formula & method & r_Ta–H (new bond in product 1) [Å] & MBO of the newly formed Ta–H bond in product 1 & q_Hirshfeld(Ta) in product 1 [e] & r_Al–C (new bond in product 2) [Å] & second-product Mayer bond order for the newly created Al–C bond & net charge on Al in the second product from Hirshfeld population analysis [e] \\
\hline
the gas-phase ligand exchange TaH2(CH3)Cl2 + AlH3 → TaH3Cl2 + AlH2(CH3) & ωB97X-D3(BJ) & 1.73 & 0.95 & 0.52 & 1.95 & 1.07 & 0.52 \\